Simulation summary

Q: What does HSE06 + Boltzmann transport with a constant mean free path give for FeB-type TiSi (crystal structure from r²SCAN, cell edges b, c, a in order of increasing length) (remark: the same calculation in r2SCAN missed its lab check)?
A: The apparent charge-carrier density from the modulus of the mean Hall constant at 295 K is 0.505 ×10²² cm⁻³ and the Hall-effect mobility at 295 K per nm of carrier mean free path is 3.56 cm² V⁻¹ s⁻¹.

Q: What does LAK + Boltzmann transport with a constant mean free path give for tetragonal Hf2Pt3 in I4/mmm, #139 (at the r2SCAN equilibrium geometry) (remark: the same calculation in r2SCAN missed its lab check; the lattice has imaginary phonons at 295 K in one or more functionals)?
A: The apparent charge-carrier density from the modulus of the mean Hall constant at 295 K is 6.70 ×10²² cm⁻³ and the Hall-effect mobility at 295 K per nm of carrier mean free path is 0.699 cm² V⁻¹ s⁻¹.

Task: estimate the r2SCAN + Boltzmann transport with a constant mean free path result for cubic Laves phase Al2La in Fd-3m, #227 (at the r2SCAN equilibrium geometry) (remark: this method missed its lab check).
Answer: apparent charge-carrier density from the modulus of the mean Hall constant at 295 K 1.59 ×10²² cm⁻³ and Hall-effect mobility at 295 K per nm of carrier mean free path 2.38 cm² V⁻¹ s⁻¹

Q: What does r2SCAN with spin–orbit coupling + Boltzmann transport with a constant mean free path give for Ca7Tl3N2 in Cmmm (r2SCAN structure, axes c < a < b) (remark: the same calculation in r2SCAN missed its lab check; may not be converged; so anisotropic that a polycrystal's value can lie far from the mean)?
A: The apparent charge-carrier density from the modulus of the mean Hall constant at 295 K is 1.07 ×10²² cm⁻³ and the Hall-effect mobility at 295 K per nm of carrier mean free path is 2.13 cm² V⁻¹ s⁻¹.

Q: What does r2SCAN + Boltzmann transport with a constant mean free path give for gamma-TiCu in P4/nmm, #129 (at the r2SCAN equilibrium geometry) (remark: this method missed its lab check)?
A: The apparent charge-carrier density from the modulus of the mean Hall constant at 295 K is 6.24 ×10²² cm⁻³ and the Hall-effect mobility at 295 K per nm of carrier mean free path is 0.889 cm² V⁻¹ s⁻¹.

Q: What does HSE06 + Boltzmann transport with a constant mean free path give for tetragonal YCu2Ge2 in I4/mmm, #139 (at the r2SCAN equilibrium geometry) (remark: the same calculation in r2SCAN missed its lab check)?
A: The apparent charge-carrier density from the modulus of the mean Hall constant at 295 K is 2.15 ×10²² cm⁻³ and the Hall-effect mobility at 295 K per nm of carrier mean free path is 1.57 cm² V⁻¹ s⁻¹.

Task: estimate the HSE06 + Boltzmann transport with a constant mean free path result for VRh3 in Pm-3m (r2SCAN structure) (remark: the same calculation in r2SCAN missed its lab check).
Answer: apparent charge-carrier density from the modulus of the mean Hall constant at 295 K 9.01 ×10²² cm⁻³ and Hall-effect mobility at 295 K per nm of carrier mean free path 0.682 cm² V⁻¹ s⁻¹

Q: What does HSE06 + Boltzmann transport with a constant mean free path give for Cu2Al3 in P-3m1 (r2SCAN structure) (remark: the same calculation in r2SCAN missed its lab check)?
A: The apparent charge-carrier density from the modulus of the mean Hall constant at 295 K is 2.44 ×10²² cm⁻³ and the Hall-effect mobility at 295 K per nm of carrier mean free path is 1.86 cm² V⁻¹ s⁻¹.

Q: What does r2SCAN + Boltzmann transport with a constant mean free path give for Lu5Sn3 in P63/mcm (r2SCAN structure) (remark: this method missed its lab check; may not be converged)?
A: The apparent charge-carrier density from the modulus of the mean Hall constant at 295 K is 0.772 ×10²² cm⁻³ and the Hall-effect mobility at 295 K per nm of carrier mean free path is 2.10 cm² V⁻¹ s⁻¹.

Task: estimate the PBEsol + Boltzmann transport with a constant mean free path result for YZnSn in P63/mmc (r2SCAN structure) (remark: the same calculation in r2SCAN missed its lab check).
Answer: apparent charge-carrier density from the modulus of the mean Hall constant at 295 K 0.484 ×10²² cm⁻³ and Hall-effect mobility at 295 K per nm of carrier mean free path 2.79 cm² V⁻¹ s⁻¹

Q: What does r2SCAN + Boltzmann transport with a constant mean free path give for C15b AuBe5 (at the r2SCAN equilibrium geometry) (remark: this method missed its lab check)?
A: The apparent charge-carrier density from the modulus of the mean Hall constant at 295 K is 4.73 ×10²² cm⁻³ and the Hall-effect mobility at 295 K per nm of carrier mean free path is 0.994 cm² V⁻¹ s⁻¹.

Task: estimate the r2SCAN + Boltzmann transport with a constant mean free path result for hexagonal Sc5Pt9Si7 in P-6, #174 (at the r2SCAN equilibrium geometry) (remark: this method missed its lab check; so anisotropic that a polycrystal's value can lie far from the mean).
Answer: apparent charge-carrier density from the modulus of the mean Hall constant at 295 K 0.553 ×10²² cm⁻³ and Hall-effect mobility at 295 K per nm of carrier mean free path 1.63 cm² V⁻¹ s⁻¹

Task: estimate the r2SCAN + Boltzmann transport with a constant mean free path result for ZrCuSi2 in P4/nmm (r2SCAN structure) (remark: this method missed its lab check).
Answer: apparent charge-carrier density from the modulus of the mean Hall constant at 295 K 1.27 ×10²² cm⁻³ and Hall-effect mobility at 295 K per nm of carrier mean free path 3.19 cm² V⁻¹ s⁻¹

Q: What does PBEsol + Boltzmann transport with a constant mean free path give for Nb2SnC MAX phase in P63/mmc (r2SCAN structure) (remark: the same calculation in r2SCAN missed its lab check)?
A: The apparent charge-carrier density from the modulus of the mean Hall constant at 295 K is 3.43 ×10²² cm⁻³ and the Hall-effect mobility at 295 K per nm of carrier mean free path is 1.61 cm² V⁻¹ s⁻¹.

Q: What does r2SCAN with spin–orbit coupling + Boltzmann transport with a constant mean free path give for ZrIn2 in I41/amd (r2SCAN structure) (remark: the same calculation in r2SCAN missed its lab check)?
A: The apparent charge-carrier density from the modulus of the mean Hall constant at 295 K is 2.31 ×10²² cm⁻³ and the Hall-effect mobility at 295 K per nm of carrier mean free path is 1.07 cm² V⁻¹ s⁻¹.

Q: What does LAK + Boltzmann transport with a constant mean free path give for hcp Re (at the r2SCAN equilibrium geometry) (remark: the same calculation in r2SCAN missed its lab check; the lattice has imaginary phonons at 295 K in one or more functionals)?
A: The apparent charge-carrier density from the modulus of the mean Hall constant at 295 K is 12.0 ×10²² cm⁻³ and the Hall-effect mobility at 295 K per nm of carrier mean free path is 0.807 cm² V⁻¹ s⁻¹.